Calculated properties

Task: estimate the r²SCAN result for Fe6GaSi (P-6m2).
Answer: density ρ 7.588 g/cm3, average nearest-neighbor distance ⟨dNN⟩ 2.502 Å, cell parameter a 5.111 Å, cell length c 4.187 Å and mean distance d_avg of the 12 nearest atoms from the Si site 2.566 Å